Cu (space group Fm-3m, cubic), interstitial carbon atom paired with a substitutional fluorine atom on the copper site, 108-site supercell, pair distance 3.44 Å, no shared host neighbors, C coordinated to 6 Cu / r²SCAN (remark: not checked against measurements) / binding energy (positive if they attract): 0.240 eV